Task: estimate the DFT (PBEsol) result for a neutral missing cesium atom (17-fold site) in CsSiTe$_3$ (space group Cc) (40-atom supercell, elemental reference states).
Answer: formation energy E$_f$ 2.88 eV

Task: estimate the DFT (PBEsol) result for a neutral missing copper atom in BaCuBiTe$_3$ (space group P-1) (36-atom supercell, elemental reference states).
Answer: formation energy E$_f$ 0.32 eV

Q: What does DFT-LDA give for a neutral native cesium interstitial in Cs$_2$SiH$_6$ (space group P-3m1) (54-atom supercell, elemental reference states) (remark: doubtful: it includes the strain energy of another functional's geometry)?
A: The formation energy E$_f$ is 2.37 eV.

Task: estimate the rVV10 result for neutral Se on the W site (Se_W) (site 1 of 3) in W3ReS4Se4 (space group Pmm2, no. 25) (24-site supercell, all Δμ = 0 relative to the elemental phases).
Answer: formation energy E$_f$ 4.52 eV

Task: estimate the MS-B86bl result for a neutral In-on-Ta antisite in TaFe4In (space group F-43m) (24-atom cell, from the pure elements).
Answer: formation energy E$_f$ 1.02 eV

Task: estimate the BLYP result for a neutral La vacancy in LaPd4Al (space group Cmmm) (36-atom cell, from the pure elements) (remark: doubtful: it includes the strain energy of another functional's geometry).
Answer: formation energy E$_f$ 3.44 eV

Q: What does DFT-LDA give for a neutral Y interstitial in Y3AlO6 (space group R-3) (40-atom cell, from the pure elements) (remark: doubtful: it includes the strain energy of another functional's geometry)?
A: The formation energy E$_f$ is 4.36 eV.

Task: estimate the HSE06 hybrid DFT result for a neutral missing strontium atom in SrCu$_2$Se$_2$ (space group P-3m1) (45-atom supercell, elemental reference states) (remark: doubtful: it includes the strain energy of another functional's geometry).
Answer: formation energy E$_f$ 5.03 eV

Task: estimate the HSE06 hybrid DFT result for a neutral missing palladium atom (site 2 of 3) in Pd$_5$Cu$_3$ (space group Cmmm) (in the palladium-rich limit, using a cell of 32 atoms) (remark: doubtful: it includes the strain energy of another functional's geometry).
Answer: formation energy E$_f$ 1.32 eV

Task: estimate the DFT (PBEsol) result for a neutral missing nitrogen atom in Hf$_3$ZrCN$_3$ (space group Pm-3m) (32-atom supercell, elemental reference states).
Answer: formation energy E$_f$ 3.83 eV

Task: estimate the SevenNet-0 (machine-learned potential) result for a neutral Mg interstitial in Mg3Y3PtCuZn (space group P3) (27-atom cell, from the pure elements).
Answer: formation energy E$_f$ 1.77 eV

Task: estimate the r2SCAN+SOC result for the neutral boron interstitial in Au$_4$In$_{10}$Bi (space group P-1) (30-atom supercell, elemental reference states) (remark: doubtful: it includes the strain energy of another functional's geometry).
Answer: formation energy E$_f$ 2.47 eV

Q: What does GAM give for a neutral native calcium interstitial in Ca$_3$SnSe$_4$ (space group Cmmm) (32-atom supercell, elemental reference states) (remark: doubtful: it includes the strain energy of another functional's geometry)?
A: The formation energy E$_f$ is 2.46 eV.

Task: estimate the HSE06 hybrid DFT result for a neutral Si vacancy (5-fold site) in Sr2Cu4ZnSi3 (space group P-4m2) (30-atom cell, from the pure elements) (remark: doubtful: it includes the strain energy of another functional's geometry).
Answer: formation energy E$_f$ 1.15 eV

Q: What does PET-MAD-S 1.6 (machine-learned potential) give for neutral phosphorus on the platinum site (site 3 of 3) in Pt$_8$In$_2$P (space group P4/mmm) (33-atom supercell, elemental reference states)?
A: The formation energy E$_f$ is 1.58 eV.

Task: estimate the HSE06 hybrid DFT result for neutral palladium on the phosphorus site in ScPdP (space group Pnma) (24-atom supercell, elemental reference states) (remark: doubtful: it includes the strain energy of another functional's geometry).
Answer: formation energy E$_f$ 2.45 eV

Task: estimate the HSE06 hybrid DFT result for a neutral H interstitial in ZrTa2 (space group Fd-3m) (24-atom cell, Ta-rich) (remark: doubtful: it includes the strain energy of another functional's geometry).
Answer: formation energy E$_f$ -1.39 eV

Task: estimate the PET-MAD-S 1.6 (machine-learned potential) result for a neutral Zr interstitial in Zr4NbN4 (space group I4/m) (36-atom cell, from the pure elements).
Answer: formation energy E$_f$ 8.15 eV

Q: What does DFT-LDA give for the neutral oxygen interstitial in Na$_2$B$_2$Se$_7$ (space group P-1) (44-atom supercell, elemental reference states) (remark: doubtful: it includes the strain energy of another functional's geometry)?
A: The formation energy E$_f$ is -1.77 eV.

Q: What does r2SCAN meta-GGA give for a neutral Th vacancy in Rb2ThCl2I4 (space group C2/m) (36-atom cell, from the pure elements)?
A: The formation energy E$_f$ is 10.03 eV.

Task: estimate the r2SCAN+D3(BJ) result for a neutral missing cadmium atom in Cd$_2$OTe (space group I-42d) (32-atom supercell, elemental reference states).
Answer: formation energy E$_f$ 2.26 eV

Q: What does BEEF-vdW give for a neutral native strontium interstitial in Sr$_2$Ti$_2$O$_5$ (space group P4/mmm) (36-atom supercell, elemental reference states) (remark: doubtful: it includes the strain energy of another functional's geometry)?
A: The formation energy E$_f$ is 8.40 eV.

Q: What does optB88-vdW give for the neutral nitrogen interstitial in ZrTa$_2$Nb$_3$ (space group P4/mmm) (24-atom supercell, elemental reference states) (remark: doubtful: it includes the strain energy of another functional's geometry)?
A: The formation energy E$_f$ is -3.72 eV.

Task: estimate the SCAN result for a neutral missing oxygen atom (next to 3 Mg and 1 Zn) in MgZnO$_2$ (space group P6$_3$mc) (32-atom supercell, elemental reference states) (remark: doubtful: it includes the strain energy of another functional's geometry).
Answer: formation energy E$_f$ 5.99 eV

Task: estimate the DFT-LDA result for a neutral As vacancy (site 3 of 3) in Al7P2As5 (space group Imm2) (28-atom cell, from the pure elements) (remark: doubtful: it includes the strain energy of another functional's geometry).
Answer: formation energy E$_f$ 4.12 eV

Task: estimate the DFT (PBEsol) result for neutral nickel on the iridium site in ScIr$_2$NiB (space group P4/mmm) (30-atom supercell, elemental reference states).
Answer: formation energy E$_f$ 0.36 eV

Q: What does vdW-DF-cx give for a neutral missing platinum atom in TiPtAu (space group I4mm) (27-atom supercell, elemental reference states) (remark: doubtful: it includes the strain energy of another functional's geometry)?
A: The formation energy E$_f$ is 2.34 eV.

Q: What does PET-OMat-S (machine-learned potential) give for a neutral missing magnesium atom in MgPd$_2$Ga (space group P4/mmm) (32-atom supercell, elemental reference states) (remark: doubtful: it relaxed to a cell whose proportions differ from the given one's by over 8%)?
A: The formation energy E$_f$ is 1.64 eV.

Q: What does DFT (PBEsol) give for a neutral missing tin atom in a sheet of LiSnBr$_3$ (20-atom supercell, elemental reference states)?
A: The formation energy E$_f$ is 2.08 eV.

Q: What does BEEF-vdW give for neutral indium on the gallium site in Sc$_5$In$_4$Ga (space group P4/mmm) (40-atom supercell, elemental reference states) (remark: doubtful: it includes the strain energy of another functional's geometry)?
A: The formation energy E$_f$ is 0.60 eV.

Q: What does PET-OMat-S (machine-learned potential) give for a neutral missing molybdenum atom (site 3 of 4) in Mo$_5$Cr$_3$N$_8$ (space group Pmm2) (32-atom supercell, elemental reference states)?
A: The formation energy E$_f$ is 0.90 eV.

Task: estimate the DFT (PBEsol) result for the neutral lithium interstitial in Zn$_2$SeTe (space group Cm) (36-atom supercell, elemental reference states) (remark: doubtful).
Answer: formation energy E$_f$ 0.11 eV